Hf4MoPd3 [P4/mmm], Hf_Mo^{0} defect, simulation box of 32 atoms; MGGAC; density of states within about 0.4 eV of the Fermi level 0.852 states/eV per atom
ScZr4N [P-1], Zr_i^{0} defect, simulation box of 36 atoms; HSE06; density of states within about 0.4 eV of the Fermi level 0.582 states/eV per atom
Ti2NbSn [Fm-3m], Va_Nb^{0} defect, simulation box of 32 atoms; HSE06; density of states within about 0.4 eV of the Fermi level 0.580 states/eV per atom
In2ScPd3 [P4/mmm]; OFR2; density of states within about 0.4 eV of the Fermi level 0.443 states/eV per atom
Ti4Ir4Si3Ge [Pm]; r2SCAN+D3(BJ); density of states within about 0.4 eV of the Fermi level 0.618 states/eV per atom
D022 titanium trialuminide, Cu_Al defect (site 1 of 2), 1-in-27 replacement; r2SCAN; density of states within about 0.4 eV of the Fermi level 0.494 states/eV per atom
SrRh2O6 [P-31m], Ru_Rh defect, 1-in-6 replacement; r2SCAN (remark: doubtful: the cell isn't fully relaxed); density of states within about 0.4 eV of the Fermi level 0.400 states/eV per atom; spin polarisation near the Fermi level -48.75 %; net spin moment of the cell 6.998 μB; largest spin moment on one atom 1.089 μB
LaFe2Si [R3m], neutral Si-on-Fe antisite (site 1 of 2), 32-atom cell; PBEsol; density of states within about 0.4 eV of the Fermi level 0.881 states/eV per atom; spin polarisation near the Fermi level 13.51 %; largest spin moment on one atom 1.297 μB
Sr2PtNi3Sb4 [P-4m2], neutral Ni vacancy (4-fold site), 30-atom cell; MVS; density of states within about 0.4 eV of the Fermi level 0.516 states/eV per atom
GdAl2Si2 [P-3m1]; HSE12s; density of states within about 0.4 eV of the Fermi level 0.268 states/eV per atom; spin polarisation near the Fermi level 10.77 %; largest spin moment on one atom 7.155 μB
Mn2Fe3Co [P3m1], Ru substituting for Co, 1 in 6; HSE06; density of states within about 0.4 eV of the Fermi level 0.282 states/eV per atom; spin polarisation near the Fermi level -17.18 %; net spin moment of the cell 101.3 μB; largest spin moment on one atom 3.585 μB
Ta5B2P [Fmmm], Sn_Ta defect (4-fold site), 1-in-20 replacement; HSE06; density of states within about 0.4 eV of the Fermi level 0.251 states/eV per atom